Calculated properties

Q: What does rev-vdW-DF2 give for the transition state for P diffusion into Ni/Si-terminated NiSi(111) (b shortest, c longest axis, 1.3 P atoms/nm², between the most stable site up to 2.15 Å below the surface and the most stable one 2.15–4.3 Å below) (remark: the saddle leads to a state with a displaced host atom)?
A: The lower frequency of the two P modes orthogonal to the reaction coordinate in a rigid host is 333 cm⁻¹ and the P vib. freq. (fixed host, higher of 2 modes ⊥ to path) is 366 cm⁻¹.

Q: What does transition-state theory on HSE06-D3(BJ)//r2SCAN+rVV10 with a ωB97M-V cluster correction give for the etch step (*Ge)Ge(OH)3 + H2O(g) → *GeH + Ge(OH)4(g) (H2O breaking the last Ge-Ge back bond; once the site has reacted with 2 H2O) on hydrogen-terminated germanium (111) with one Ge-H bond per top-layer atom (computational cell spanning 1.25 nm² in the surface plane) (remark: r2SCAN+rVV10 missed its lab check on barriers)?
A: The log10 reaction rate (s⁻¹ per free site, from gas, 1 Torr, 25 °C) is -20.4, the log10 reaction rate (s⁻¹ per free site, from gas, 1 Torr, 250 °C) is -10.9, the log10 reaction rate (s⁻¹ per free site, from gas, 1 Torr, 600 °C) is -5.8, the log₁₀[k(25 °C)/s⁻¹] for reaction from the adsorbed complex is -16.6, the log₁₀[k(250 °C)/s⁻¹] for reaction from the adsorbed complex is -4.4 and the log₁₀[k(600 °C)/s⁻¹] for reaction from the adsorbed complex is 2.0.

Q: What does B2GP-PLYP-D3(BJ)//ωB97X-D3(BJ) give for gaseous Mn(EtCp)(OH)⁻ (quintet, anion of: (ethylcyclopentadienyl)(hydroxo)manganese)?
A: The spin-state splitting Eel(septet) − Eel(quintet) is 0.11 eV.

Task: estimate the HSE06 result for Rh on Si's site in beta-Si3N4 [P63/m] (charge -1, spin 1, about C1 symmetry, nucleus: N with 2 Si at 1.66 Å and 1 Rh at 1.99 Å, 1.99 Å from the atom with the most spin).
Answer: nitrogen-14 hyperfine interaction tensor eigenvalue closest to zero 3.01 MHz, intermediate-magnitude principal value of the ¹⁴N hyperfine tensor 4.88 MHz, A(¹⁴N) principal value (largest in magnitude) 12.6 MHz and core polarisation term of the ¹⁴N isotropic HFCC -2.88 MHz

Task: estimate the r²SCAN result for a Cd substitutional on Ni in cubic nickel disilicide [Fm3̄m, no. 225].
Answer: q_Bader(Cd) -0.26 e, μ(Cd) 0 μB and nearest Cd–Si separation 2.55 Å

Q: What does r²SCAN give for diffusion of Ti along the (112̄4)[11̄00] symmetric tilt GB in hcp Ru (remark: this method missed its lab check)?
A: The ΔE_seg (reference: most stable solute site in bulk Ru, negative = segregation favored) is -0.36 eV.

Q: What does HSE06 on r2SCAN geometries give for a Zn atom (bonded to 4 O and 1 H; to 4 O without the defect; 2.10 Å from the defect) at an O vacancy with one H 2.6 Å away (charge -1; as H on metal; the missing O was bonded to 1 In, 1 Ga and 2 Zn; the metals nearest to the vacant site are Ga at 1.6 Å, In at 1.7 Å, Zn at 2.2 Å, Zn at 2.3 Å and Zn at 3.6 Å) in amorphous In-Ga-Zn oxide (In:Ga:Zn = 2:1:1) (remark: such values missed their lab check; a learned potential made the glass; metals trap two of the electrons, and in HSE06 such forms are almost never as stable as charge +1)?
A: The ⁶⁷Zn NMR quadrupolar coupling parameter C_Q is -21.9 MHz.

Q: What does PBEsol ΔSCF on r2SCAN+rVV10 geometries give for a C atom (in C6H18HfN3; bonded to 3 H and N; one of 6 alike) of reacted Hf(NMe2)4 (split into C6H18HfN3 (on Hf and O) and C2H7N (with H from the slab, with no bond to the surface)) on OH-terminated m-HfO₂(1̄11) (terminal OH: 2.3 nm⁻², bridging OH: 2.3 nm⁻²) (adsorbed at a surface density of 0.76 × 10¹⁴ per cm²) (remark: not checked against measurements; other products may be lower)?
A: The core-level C 1s binding-energy shift relative to C bonded to 3 H and N in gaseous Hf(NMe2)4, a mean over 8 such atoms is -0.29 eV.

Task: estimate the r2SCAN on HSE06 geometries result for a Ta substitutional on Ti in rutile titanium(IV) oxide (charge 0, spin 1/2, about C2v symmetry, nucleus: Ti with 6 O at 1.86 to 2.03 Å, 2.86 Å from the atom with the most spin, the higher in isotropic coupling's size of 2 such) (remark: hardly checked against measurements for such a metal; the defect's images may have set the spin's place; much of the isotropic part may be the PAW potential's error; the orbital term is left out, and may be large; in a test radical the isotropic part was over 25% off the all-electron value).
Answer: ⁴⁷Ti Fermi contact term a_iso 1.28 MHz

Task: estimate the HSE06-D3//r2SCAN+rVV10 result for O2 adsorbed on bare tetragonal SrTiO3(001), TiO2-ended (coverage 0.83 per nm², intact) (remark: not checked against measurements; the real surface's reconstruction is left out).
Answer: adsorption energy (negative if bound) -0.18 eV

Q: What does DD-r2SCAN give for a S–Al defect pair (S(C)–Al(C)) in cubic carbon [Fd3̄m, no. 227] (most stable geometry for each charge state)?
A: The ΔV_rel (q = +1, EF = EV) is 16.6 Å³, the relaxation volume at charge +1, Fermi level at the bottom of the conduction band is 17.5 Å³, the ∂E^f/∂ε_biax, (001) plane, tensile ε > 0, q = +1, EF = VBM is -868 meV/%, the rate of change of the formation energy with uniaxial-stress tensile strain along [110], q = +1, Fermi energy at the valence band edge, lowest value over orientations is -503 meV/% and the strain coefficient of the formation energy (tension positive) for uniaxial loading along [110] with free lateral relaxation, most positive over orientations, charge +1, Fermi level at EV is -357 meV/%.

Q: What does r2SCAN ΔSCF on r2SCAN+rVV10 geometries give for a surface Al atom (bonded to F and 3 O; 1.6 Å below the adsorbate-free surface's top heavy atom) beside intact adsorbed H2O2 on F/a-Al₂O₃ at 7.2 F atoms nm⁻² (adsorbed at a surface density of 0.90 × 10¹⁴ per cm²) (remark: its lab check passed, but had no case like this; one small patch, and a learned potential made the glass; the surface is metastable, as it has a lower form; a bond of the surface opens)?
A: The Al 2p3/2 BE shift from the substrate signal is -0.11 eV, the initial-state contribution to the Al 2p3/2 core-level shift relative to the substrate peak is -0.57 eV and the relaxation contribution to the Al 2p3/2 chemical shift with respect to the substrate peak is 0.46 eV.

Q: What does rev-vdW-DF2 give for the reaction Ir(CH2CHCH2)(CO)3* → Ir(CH2CHCH)(CO)3* + H* on Ir(211) precovered with 7.7 CO per nm² (1.82 nm² cell) (remark: this method missed its lab check on clean surfaces' barriers; only an estimate, as no saddle converged)?
A: The saddle-point energy with respect to the gaseous reactant is -1.56 eV.

Task: estimate the rev-vdW-DF2//r2SCAN+rVV10 result for the reaction I* + H* → HI(g) (recombinative desorption) at neighbouring atoms of two dimers in one row (Si-I and Ge-H) on otherwise H-terminated Si(001)-(2×1) (calculated in a cell of 2.36 square nanometers) (remark: r2SCAN+rVV10 missed its lab check on barriers; no saddle was found).
Answer: activation energy Ea 2.90 eV

Q: What does rev-vdW-DF2 give for C49-TiSi₂(021), Si termination, with C in a subsurface interstitial site (axes a < c < b, 1.2 C atoms/nm², most stable site up to 2.37 Å deep) (remark: this method missed its lab check on pure metals; the real surface would probably be partly covered by its own adatoms)?
A: The E_abs(C) relative to gas-phase CH₄ minus 2 H₂ (negative = energetically favorable) is 2.16 eV and the relative energy vs. surface C is 0.87 eV.

Q: What does r2SCAN ΔSCF on r2SCAN+rVV10 geometries give for an O atom (bonded to C, and to La of the surface; one of 3 alike) of intact adsorbed Mo(CO)6 on unfunctionalized (0001) face of hexagonal La₂O₃ (adsorbed at a surface density of 0.83 × 10¹⁴ per cm²) (remark: not checked against measurements; a bond of the surface opens; a little less sure, as it converged slowly)?
A: The ΔEB(O 1s) vs. O bonded to C in gas-phase molybdenum hexacarbonyl is -2.18 eV and the final-state (screening) part of the O 1s shift (relative to O bonded to C in gaseous hexacarbonylmolybdenum) is -1.15 eV.

Task: estimate the HSE06 on r2SCAN geometries result for a Ga atom (with a share of the trapped electrons; neighbours O at 1.86, 1.91 and 1.92 Å; nearest metal Zn at 2.41 Å; 1.97 Å from the defect) at an O vacancy (charge 0; the missing O was bonded to 2 In, 1 Ga and 1 Zn; nearest metals Zn at 1.7 Å, Ga at 2.0 Å, In at 2.4 Å, In at 2.6 Å and Ga at 3.2 Å) in amorphous multicomponent oxide with In, Ga and Zn cations in a mole ratio of 4:1:1 (remark: such values missed their lab check; a learned potential made the glass).
Answer: C_Q(⁷¹Ga) -20.4 MHz and asymmetry ηQ of the quadrupole coupling tensor 0.61

Task: estimate the optB88-vdW//rev-vdW-DF2 result for SiHF3 adsorbed on Pt(111) (remark: the same calculation in rev-vdW-DF2 missed its lab check; some starts fell apart, so it may be short-lived).
Answer: adsorption energy E_ads (negative = bound) -0.30 eV and formation energy relative to HF(g), SiH₄(g) and H₂(g) -4.37 eV

Task: estimate the r²SCAN result for an In atom (bonded to 6 O; 3.45 Å from the defect) at interstitial H (charge -1; as a hydroxyl; nearest metals In at 2.5 Å, In at 2.6 Å, In at 2.8 Å, In at 2.9 Å and In at 3.3 Å) in amorphous In2O3 (remark: not checked against measurements; a learned potential made the glass; it may ionize in a larger cell; metals trap two of the electrons, and in HSE06 such forms are almost never as stable as charge +1; without the cell's charged background, about 0.2 eV higher per unit of positive charge; with the core hole its sign may differ).
Answer: In 1s binding energy shift in the initial-state approximation, relative to the In mean in the pristine film -0.15 eV and change in the atom's initial-state In 1s binding energy on introducing the defect -0.28 eV

Task: estimate the harmonic transition-state theory on rev-vdW-DF2 result for the reaction MoOF4* → MoOF3* + F* on Mo(110) precovered with 7.1 CH3 per nm² (1.12 nm² cell) (remark: this method missed its lab check on clean surfaces' barriers; the layer rearranges into a higher form than its reference, and a lower one may exist; the barrier may be too high, as the path starts above the reactants' lowest state; may be too fast, as any rise to the separated fragments isn't counted).
Answer: decadic logarithm of the forward rate coefficient in s⁻¹ at 200 °C 8.2, decadic logarithm of the forward rate coefficient in s⁻¹ at 300 °C 9.0 and decadic logarithm of the forward rate coefficient in s⁻¹ at 400 °C 9.6

Q: What does HSE06 give for a •C≡Si3 center with H added close to the interface of Al₂O₃ with (0001)-oriented 4H-SiC (distance from interface 2 1.0 Å, within 4H-SiC, (0001̄) C-face in contact with Al₂O₃) (remark: one site in one model; a lower structure may be missing; a lower state of another sort isn't counted; this method missed its lab check)?
A: The Eb(H) at constant q = 0 (vs. free H atom, Eb > 0 means bound) is 4.27 eV, the binding energy relative to an isolated H atom (positive if bound) with the Fermi level at the 4H-SiC valence band maximum is 4.27 eV, the H binding energy Eb (free-atom reference, positive if bound, EF at 4H-SiC midgap) is 4.10 eV and the energy released on binding a free H atom with the Fermi level at the bottom of the 4H-SiC conduction band is 2.53 eV.

Q: What does ωB97X-D3(BJ) give for gaseous Pt(CH3N(CH3)NH)Cl(CO)2?
A: The dipole moment is 3.72 D.

Q: What does r²SCAN give for a Pt substitutional on Pd in hexagonal dipalladium silicide [P6̄2m, no. 189] (most stable of the symmetry-inequivalent sites) (remark: not checked against measurements)?
A: The solution energy of Pt relative to bulk Pt and bulk Pd is -0.17 eV.

Q: What does HSE06 on r2SCAN geometries give for an In atom (bonded to 6 O at 2.09 to 2.47 Å) in amorphous InGaZnO4 (cooled at 3 K/ps) (defect-free, quenched sample 6) (remark: such values missed their lab check, which had only other elements; a learned potential made the glass)?
A: The ¹¹⁵In nuclear quadrupole coupling constant (C_Q) is -154 MHz.